Q: What does DFT-r2SCAN give for Si-terminated C54 TiSi2(010) under a thin melt-quenched TiN layer (layer of 44 atoms per nm², mean of 2 samples, cut with its top layer 0.72 Å above the next (Ti) layer, 163 Å² surface cell, with a the shortest axis and c the longest) (remark: a learned potential made the layer; the bare face reconstructs in this cell)?
A: The average Si–N bond length between deposited atoms and the substrate is 1.87 Å, the average Si–Ti bond length between deposited atoms and the substrate is 2.75 Å, the average Ti–N bond length between deposited atoms and the substrate is 2.07 Å and the d_avg of Ti–Ti bonds between added and substrate atoms is 3.05 Å.